{"formula": "O-covered W(110) (0.50 ML, threefold sites, 2×1)", "case": "surface W atom (bonded to 2 O and 10 W, and to Cl of the adsorbate; 1.1 Å below the adsorbate-free surface's top heavy atom; one of 2 alike) beside the adsorbed product of the step TiCl4 → TiCl3* + Cl*, coverage 0.88 per nm²", "xc": "RPBE ΔSCF on r²SCAN+rVV10 geometries", "remark": "its lab check passed, but had no case like this; the product may have lower forms", "E_B(W 4f7/2) (E_F = 0, calibrated to one experimental line) [eV]": 31.83, "tungsten 4f7/2 core-electron binding energy shift (ΔCEBE) from the same level in the substrate [eV]": 0.44}